Simulation summary

According to r²SCAN on HSE06 geometries, a copper–hydrogen defect pair (Cu_Zn–H_i) in ZnO (zinc monoxide) (charge +1, spin 1/2, about Cs symmetry, nucleus: Zn with 4 O at 1.97 to 2.02 Å, 3.56 Å from the atom with the most spin) has a ⁶⁷Zn electric quadrupole coupling e²qQ/h of 6.92 MHz and a N↑ − N↓ in the atom's Voronoi cell of 0.007 electrons.

At the r²SCAN on HSE06 geometries level, a vacancy–hydrogen defect pair (V_Ga–H_i) in InGaZnO4 (indium gallium zinc oxide) [P2/m] (Ga and Zn ordered in rows, charge -1, spin 1/2, about C1 symmetry, nucleus: Zn with 4 O at 1.91 to 2.00 Å, 2.3 Å from the atom with the most spin) (remark: this charge is never the stable one) shows a ⁶⁷Zn electric quadrupole coupling e²qQ/h of -15.1 MHz and a N↑ − N↓ in the atom's Voronoi cell of 0.040 electrons.